crystal & case & theory & remark & result \\
\hline
amorphous SiO2 surface with an OH density of 4.1 nm⁻² & reaction [C4H12NSi]* + Ru(acac)2(CO)2 → [C4H12NSi]Ru(acac)2(CO)* + CO (Ru(acac)2(CO)2 = bis(acetylacetonato)dicarbonylruthenium) at a full inhibitor layer of bis(dimethylamino)dimethylsilane (bound by SiMe2(NMe2)2 + H* → SiC4H12N* + C2H7N; 2.1 per nm²), less one molecule per cell,, 1.45 nm² slab cell, gas phase at 10 Pa & transition-state theory on r²SCAN+rVV10 & not checked against measurements; one patch of a glass that a learned potential made; the reference layer relaxed to a lower form; the slab has a lower form; with estimated vibrations & log10 of the forward prefactor in s⁻¹ at 250 °C, with the adsorbed state as the initial state 11.7; lg(k/s⁻¹) for the reaction starting from the adsorbed state, 250 °C -10.9 \\
bare platinum(111) & reaction AcOH → C2H3O2* + H* (by C-H scission; AcOH = acetic acid), 1.07 nm² slab cell, gas phase at 10 Pa & transition-state theory on r²SCAN+rVV10 & this method missed its lab check on sticking probabilities; its electronic state is in doubt; with estimated vibrations & log10 of the forward prefactor in s⁻¹ at 250 °C, with the adsorbed state as the initial state 12.4; lg(k/s⁻¹) for the reaction starting from the adsorbed state, 250 °C 3.7 \\
bare copper(111) & reaction HfCp(NMe2)3 → Hf(C5H5)(NMe2)2* + NMe2* (HfCp(NMe2)3 = (cyclopentadienyl)tris(dimethylamido)hafnium) at a full inhibitor layer of 1,3-dimethylimidazol-2-ylidene (bound by IMe → C5H7N2* + ½ H2; 3.4 per nm²), less one molecule per cell,, 1.48 nm² slab cell, gas phase at 10 Pa & transition-state theory on r²SCAN+rVV10 & not checked against measurements; the inhibitors move aside, over an unknown barrier; with estimated vibrations & log10 of the forward prefactor in s⁻¹ at 250 °C, with the adsorbed state as the initial state 9.8; lg(k/s⁻¹) for the reaction starting from the adsorbed state, 250 °C -18.1 \\
bare Ru(0001) & reaction [C5H7N2]* + Ru(tmm)(CO)3 → [C5H7N2]Ru(tmm)(CO)2* + CO (Ru(tmm)(CO)3 = tricarbonyl(trimethylenemethane)ruthenium) at a full inhibitor layer of 1,3-dimethylimidazol-2-ylidene (bound by IMe → C5H7N2* + ½ H2; 3.8 per nm²), 1.57 nm² cell, gas at 10 Pa & transition-state theory on r²SCAN+rVV10 & not checked against measurements; from a constrained structure, not a true saddle; with estimated vibrations & log10 of the forward prefactor in s⁻¹ at 250 °C, with the adsorbed state as the initial state 12.5; lg(k/s⁻¹) for the reaction starting from the adsorbed state, 250 °C -30.5 \\
amorphous Al2O3 with 7.2 OH per nm² & reaction O-H* + Mo(PhEt)2 → O-Mo(PhEt)(PhEt·H)* (Mo(PhEt)2 = bis(ethylbenzene)molybdenum) at a full inhibitor layer of bis(dimethylamino)dimethylsilane (bound by SiMe2(NMe2)2 + H* → SiC4H12N* + C2H7N; 1.8 per nm²), 1.11 nm² cell, gas at 10 Pa & transition-state theory on r²SCAN+rVV10 & not checked against measurements; a spectator ligand has slipped on or left its metal; an unconfirmed saddle; crowded by its periodic images; one patch of a glass that a learned potential made; the slab has a lower form; with estimated vibrations & log10 of the forward prefactor in s⁻¹ at 250 °C, with the adsorbed state as the initial state 12.2; lg(k/s⁻¹) for the reaction starting from the adsorbed state, 250 °C -17.7 \\
bare molybdenum(110) & reaction Mo(CO)6 → Mo(CO)5* + CO* at a full inhibitor layer of 2,2,6,6-tetramethyl-3,5-heptanedione (enol) (bound by Hthd → C11H19O2* + ½ H2; 1.3 per nm²), less one molecule per cell,, 1.54 nm² slab cell, gas phase at 10 Pa & transition-state theory on r²SCAN+rVV10 & not checked against measurements; from a constrained structure, not a true saddle; with estimated vibrations & log10 of the forward prefactor in s⁻¹ at 250 °C, with the adsorbed state as the initial state 13.1; lg(k/s⁻¹) for the reaction starting from the adsorbed state, 250 °C 12.3 \\
wurtzite-structure (B4) CoO(0001) with 5.7 bridging OH per nm², standing in for the native oxide of cobalt & reaction MoCl5 → MoCl4* + Cl* at a full inhibitor layer of butanethiol (bound by BuSH + OH* → C4H9S* + H2O; 5.7 per nm²), 1.40 nm² slab cell, gas phase at 10 Pa & transition-state theory on r²SCAN+rVV10 & not checked against measurements; a higher saddle may lie on the way; a surface atom is drawn up, over an unknown barrier; from a constrained structure, not a true saddle; its electronic state is in doubt; the top may be a constrained point on the way into the layer; with estimated vibrations & log10 of the forward prefactor in s⁻¹ at 400 °C, with the adsorbed state as the initial state 12.7; lg(k/s⁻¹) for the reaction starting from the adsorbed state, 400 °C -3.1 \\
bare TiN(100) surface & reaction MoO2Cl2 → MoO2Cl* + Cl* at a full inhibitor layer of butyltrihydroxysilane (bound by Si(nBu)(OH)3 → SiC4H11O3* + ½ H2; 5.6 per nm²), less one molecule per cell,, 1.78 nm² slab cell, gas phase at 10 Pa & transition-state theory on r²SCAN+rVV10 & not checked against measurements; from a constrained structure, not a true saddle; with estimated vibrations & log10 of the forward prefactor in s⁻¹ at 400 °C, with the adsorbed state as the initial state 13.2; lg(k/s⁻¹) for the reaction starting from the adsorbed state, 400 °C 6.0 \\
amorphous Ta2O5 with 4.7 OH per nm² & reaction O-[C5H13O2Si]* + Ru(EtCp)2 → O-Ru(EtCp)* + [C5H13O2Si]EtCp (Ru(EtCp)2 = bis(ethylcyclopentadienyl)ruthenium) at a full inhibitor layer of trimethoxy(propyl)silane (bound by Si(nPr)(OMe)3 + H* → SiC5H13O2* + CH4O; 1.6 per nm²), 1.27 nm² cell, gas at 10 Pa & transition-state theory on r²SCAN+rVV10 & not checked against measurements; a higher saddle may lie on the way; from a constrained structure, not a true saddle; one patch of a glass that a learned potential made; the products lie above the transition state; the slab has a lower form; with estimated vibrations & log10 of the forward prefactor in s⁻¹ at 250 °C, with the adsorbed state as the initial state 12.9; lg(k/s⁻¹) for the reaction starting from the adsorbed state, 250 °C -29.5 \\
amorphous HfO2 surface with an OH density of 6.7 nm⁻² & reaction O-H* + HfCl4 → O-HfCl3* + HCl at a full inhibitor layer of pyrrole (bound by pyrrole + OH* → C4H4N* + H2O; 3.3 per nm²), 1.19 nm² slab cell, gas phase at 10 Pa & transition-state theory on r²SCAN+rVV10 & not checked against measurements; from a constrained structure, not a true saddle; one patch of a glass that a learned potential made; the true top may be higher; with estimated vibrations & log10 of the forward prefactor in s⁻¹ at 250 °C, with the adsorbed state as the initial state 13.1; lg(k/s⁻¹) for the reaction starting from the adsorbed state, 250 °C 3.3 \\
Si0.5Ge0.5(100), with OH on each dimer's Si and H on its Ge, on alternate sides of the row & reaction Ge-H* + aniline → Ge-NHPh* + H2, 1.22 nm² slab cell, gas phase at 10 Pa & transition-state theory on r²SCAN+rVV10 & this method missed its lab check on sticking probabilities; one random arrangement of the alloy; with estimated vibrations & log10 of the forward prefactor in s⁻¹ at 250 °C, with the adsorbed state as the initial state 12.0; lg(k/s⁻¹) for the reaction starting from the adsorbed state, 250 °C -4.3 \\
amorphous Si2N2O (1.7 NH2/nm², 3.4 OH/nm², 3.4 NH/nm²) & reaction N-H* + HfCp(NMe2)3 → N-Hf(C5H5)(NMe2)2* + HNMe2 (HfCp(NMe2)3 = (cyclopentadienyl)tris(dimethylamido)hafnium), 1.18 nm² slab cell, gas phase at 10 Pa & transition-state theory on r²SCAN+rVV10 & this method missed its lab check on sticking probabilities; a lower path may exist; its edge-sharing tetrahedra may be unusually reactive; one patch of a glass that a learned potential made; the slab has a lower form; with estimated vibrations & log10 of the forward prefactor in s⁻¹ at 250 °C, with the adsorbed state as the initial state 12.6; lg(k/s⁻¹) for the reaction starting from the adsorbed state, 250 °C 7.1 \\
amorphous Si3N4 with 4.3 F and 4.3 NH per nm² & reaction F* + MoCl5 → Cl* + MoFCl4, 1.16 nm² cell, gas at 10 Pa & transition-state theory on r²SCAN+rVV10 & this method missed its lab check on sticking probabilities; a lower path may exist; its edge-sharing tetrahedra may be unusually reactive; one patch of a glass that a learned potential made; the slab has a lower form; with estimated vibrations & log10 of the forward prefactor in s⁻¹ at 250 °C, with the adsorbed state as the initial state 13.0; lg(k/s⁻¹) for the reaction starting from the adsorbed state, 250 °C -0.7 \\
hydroxylated monoclinic ZrO2(-111) with 4.5 bridging OH nm⁻² & reaction O-H* + Hf(NMe2)4 → O-Hf(NMe2)3* + HNMe2 (Hf(NMe2)4 = tetrakis(dimethylamido)hafnium) at a full inhibitor layer of butanal (bound by butanal + H* → C4H9O*; 3.0 per nm²), 1.33 nm² slab cell, gas phase at 10 Pa & transition-state theory on r²SCAN+rVV10 & not checked against measurements; an unconfirmed saddle; with estimated vibrations & log10 of the forward prefactor in s⁻¹ at 250 °C, with the adsorbed state as the initial state 7.7; lg(k/s⁻¹) for the reaction starting from the adsorbed state, 250 °C -1.8 \\
bare W(110) & reaction [C2H6N]* + HfCp2Cl2 → Cl* + [C2H6N]Hf(C5H5)2Cl (HfCp2Cl2 = dichlorobis(cyclopentadienyl)hafnium) at a full inhibitor layer of bis(dimethylamino)dimethylsilane (bound by SiMe2(NMe2)2 → SiC4H12N* + C2H6N*; 1.3 per nm²), 1.48 nm² cell, gas at 10 Pa & transition-state theory on r²SCAN+rVV10 & not checked against measurements; from a constrained structure, not a true saddle; with estimated vibrations & log10 of the forward prefactor in s⁻¹ at 250 °C, with the adsorbed state as the initial state 12.0; lg(k/s⁻¹) for the reaction starting from the adsorbed state, 250 °C -4.6 \\
amorphous TiO2 surface with an OH density of 4.1 nm⁻² & reaction Hf(OtBu)4 → Hf(OtBu)3* + OtBu* (Hf(OtBu)4 = tetrakis(tert-butoxo)hafnium), 1.46 nm² slab cell, gas phase at 10 Pa & transition-state theory on r²SCAN+rVV10 & this method missed its lab check on sticking probabilities; crowded by its periodic images; one patch of a glass that a learned potential made & log10 of the forward prefactor in s⁻¹ at 250 °C, with the adsorbed state as the initial state 13.4; lg(k/s⁻¹) for the reaction starting from the adsorbed state, 250 °C 9.0 \\